ZnI3Br (Fddd) | PBE | calculated energy gap 2.01 eV
CsZn2AlTe4 (C222) | HSE06 | calculated min. direct gap 2.06 eV
GdCo2Be3 (P6/mmm) | r²SCAN | magnetic moment per atom 0.00 μB per atom
BiAl4Se5 (Pmm2) | r²SCAN+rVV10 | E_f -0.81 eV/atom